| crystal | system | theory | remark | log10 of the reaction rate per free site in s⁻¹ from the gas phase at 1 Torr and 25 °C | log10 of the reaction rate per free site in s⁻¹ from the gas phase at 1 Torr and 250 °C | log10 of the reaction rate per free site in s⁻¹ from the gas phase at 1 Torr and 600 °C | log₁₀ of the surface reaction rate constant k (s⁻¹) from the adsorbed state at 25 °C | log₁₀ of the surface reaction rate constant k (s⁻¹) from the adsorbed state at 250 °C |
|---|---|---|---|---|---|---|---|---|
| α-cristobalite SiO2(101) with 4.9 Si-H per nm² | etch step (*O)3SiH + H2O(g) → (*O)2SiH(OH) + *OH (H2O breaking the Si-O back bond), A_cell = 1.63 nm² | transition-state theory on r2SCAN+rVV10 | this method missed its lab check on barriers | -17.4 | -9.0 | -4.4 | -11.8 | -1.9 |